Computed values

With PBEsol on HSE06 geometries, we obtain for interstitial Pt in wurtzite GaN (P63mc) (charge +1, spin 1/2, about C1 symmetry) a sum of Ga atomic spin populations of 0.04 electrons, a sum of N atomic spin populations of 0.67 electrons and a sum of Pt atomic spin populations of 0.30 electrons.